First-principles data

Rh2AgSn2 in P4/mbm, (101) surface, 11.4 Å film
functional: HSE06
work function: 4.3 eV

Ni5GaSe2, neutral Se-on-Ga antisite in a sheet, 32-atom cell
functional: SCAN+rVV10
work function: 4.7 eV

Mo2C in Pnnm, (001)-oriented surface, 10.5 Å thin film
functional: r2SCAN
work function: 4.4 eV
experiment: Mo2C (phase not stated): work function 4.74 eV

La4CuZn in P4/mmm, (110)-oriented surface, 10.5 Å thin film
functional: r2SCAN
work function: 2.8 eV

MgYPt2Si2 in P-3m1, (11-20) surface, 10.5 Å film
functional: r²SCAN+SOC
work function: 4.2 eV

Hf5NbFe4 in P4/mmm, (110)-oriented surface, 8.8 Å thin film
functional: PBEsol
work function: 4.3 eV

YbCu2Si2, film with its surfaces parallel to the (100) planes, roughly 8 Å in thickness, outermost Cu sites occupied by Pt
functional: PBEsol
work function: 4.4 eV

Mo2ReS5Te in Cm, freestanding sheet, 1L
functional: HSE06+D3(BJ)
remark: doubtful
work function: 4.9 eV

TiCoPtGa, film with its surfaces parallel to the (100) planes, roughly 10 Å in thickness, outermost Ga sites occupied by Al
functional: BEEF-vdW
work function: 4.4 eV

Zr2Nb, film with its surfaces parallel to the (100) planes, ≈8-Å-thick layer
functional: LDA
work function: 3.6 eV

Ir8Rh2Co in C2/m, (001)-oriented surface, 11.6 Å thin film
functional: PBEsol
work function: 5.0 eV

CaZnSi in P6_3/mmc, (11-20)-oriented surface, 6.3 Å thin film
functional: PBEsol
work function: 4.1 eV

Pd4AuSn in C2/m, (010)-oriented surface, 7.9 Å thin film
functional: LDA
work function: 5.0 eV

Sc2MoSi2 in P4/mbm, (100)-oriented surface, 10.0 Å thin film
functional: MS1
work function: 3.6 eV

HfAuIn in P-6m2, (11-20)-oriented surface, 4.7 Å thin film
functional: PBEsol
work function: 4.5 eV

BaPt2As2 in I4/mmm, (100)-oriented surface, 4.5 Å thin film
functional: r²SCAN+SOC
work function: 3.6 eV

Fe4PtNi, film with its surfaces parallel to the (110) planes, thickness: approx. 8 Å, indexing: ordered cell, substitution: Cu for outermost Fe
functional: r2SCAN
work function: 4.9 eV

Pd3NiSb8 in R-3, (0001)-oriented surface, 3.7 Å thin film
functional: r2SCAN
remark: doubtful
work function: 4.3 eV

Ti4Ag3 in I4/mmm, (110)-oriented surface, 8.1 Å thin film
functional: r²SCAN+rVV10
work function: 4.0 eV

Hf2NbSnS8 in P2/m, freestanding sheet, 1L
functional: rVV10
work function: 5.7 eV

TaIrZn2 in F-43m, (110)-oriented surface, 6.5 Å thin film
functional: r2SCAN
work function: 4.6 eV

TiNiAl2 in P3m1, (11-20) surface, 7.0 Å film
functional: HSE06
work function: 3.6 eV

Hf2CrN3 in I4/mmm, (001)-oriented surface, 19.7 Å thin film
functional: HSE06
remark: doubtful
work function: 1.7 eV

TaPt in P4/mmm, (101)-oriented surface, 9.2 Å thin film
functional: PBEsol
work function: 4.9 eV